First-principles data

formula & case & functional & remark & result \\
\hline
an O vacancy in amorphous In-Ge oxide (In:Ge = 5:1) & Fermi level at the conduction band minimum, against ½O2 & HSE06 & a learned potential made the glass; not checked against measurements; some of its traps are shallow in r2SCAN, and may ionise in a larger cell; at some sites another trap is over 1 eV lower & std. dev. of formation energy over sites, q = 0 0.39 eV \\
H_i defect in amorphous In-Ti oxide, cation ratio In:Ti = 5:1 & EF = E_CBM, μ = ½E(H₂) & DD-PBE0 & a learned potential made the glass; not checked against measurements; single trapped electrons weren't searched, and may be lower in hybrids; some of its traps are shallow in r2SCAN, and may ionise in a larger cell & std. dev. of formation energy over sites, q = -1 0.40 eV \\
O vacancy holding one H in amorphous In-Sn oxide (In:Sn = 5:1) & EF at the conduction band edge, referenced to half the total energies of O₂ and H₂ & HSE06 & a learned potential made the glass; not checked against measurements; some of its traps are shallow in r2SCAN, and may ionise in a larger cell; at some sites another trap is over 1 eV lower & std. dev. of formation energy over sites, q = -1 0.77 eV \\
an O vacancy in amorphous Sn-Zn oxide (Sn:Zn = 1:2) & Fermi level at the conduction band minimum, against ½O2 & DD-PBE0 & a learned potential made the glass; not checked against measurements & std. dev. of formation energy over sites, q = +2 0.86 eV \\